First-principles data

bare Co(0001), surface Co atom (bonded to 9 Co, and to Mo of the adsorbate; 0.2 Å below the adsorbate-free surface's top heavy atom) beside the adsorbed product of the step MoCl4* → MoCl3* + Cl* (earlier: MoCl5 dissociates at its bond to Cl), coverage 1.19 per nm² / PBEsol ΔSCF on r2SCAN+rVV10 geometries (remark: its lab check passed, but had no case like this; the product may have lower forms; about the mean of a spin-split line) / binding energy offset of the cobalt 2p3/2 photoemission peak from the substrate's own peak 0.29 eV
uncovered (111) face of CoSi2 with a terminal silicon–cobalt–silicon trilayer, surface Co atom (bonded to H and 7 Si, and to B of the adsorbate; 0.4 Å below the adsorbate-free surface's top heavy atom) beside reacted B2H6 (split into B2H5 (on Co and Si) and H (on Co)), 0.91 nm⁻² coverage / RPBE ΔSCF on r2SCAN+rVV10 geometries (remark: its lab check passed, but had no case like this; other products may be lower) / binding energy offset of the cobalt 2p3/2 photoemission peak from the substrate's own peak 0.02 eV
RuAl(110) (clean surface), Co atom (in C10H8Co; bonded to 10 C, and to Ru of the surface) of reacted CoCp2 (split into C10H8Co (on Ru) and 2 × H (on Ru)), 1.00 nm⁻² coverage / r2SCAN ΔSCF on r2SCAN+rVV10 geometries (remark: not checked against measurements; other products may be lower; less sure for a transition metal in a compound) / core-level Co 2p3/2 binding-energy shift (relative to Co bonded to 7 C in gaseous CoCp(CO)2, after adding the adsorbate-free surface's work function) -2.45 eV / initial-state part of the Co 2p3/2 shift (relative to Co bonded to 7 C in gaseous CoCp(CO)2, after adding the adsorbate-free surface's work function) 0.60 eV / final-state (screening) part of the Co 2p3/2 shift (relative to Co bonded to 7 C in gaseous CoCp(CO)2, after adding the adsorbate-free surface's work function) -3.05 eV
NiAl(110) (clean surface), Co atom (bonded to 3 C and N, and to Al of the surface) of intact adsorbed Co(CO)3(NO), 1.08 nm⁻² coverage / PBEsol ΔSCF on r2SCAN+rVV10 geometries (remark: not checked against measurements; less sure for a transition metal in a compound) / vacuum-referenced Co 2p3/2 BE shift (WF of the adsorbate-free surface added) from Co coordinated to N and 3 C in Co(CO)3(NO) vapor -3.19 eV